{"compound": "H substituted for one Si atom in the top plane of the Si-terminated C49-TiSi2(021) surface", "system": "axes a < c < b, H sits at the side of the vacancy, whose formation is included", "method": "rev-vdW-DF2", "remark": "this method missed its lab check on pure metals; the real surface would probably be partly covered by its own adatoms", "substitutional formation energy of H on the Si site relative to ½ H2(g) and bulk Si [eV]": 0.06, "E_seg (vs. equivalent site 5.4 Å deep, negative when this site is preferred) [eV]": -1.41}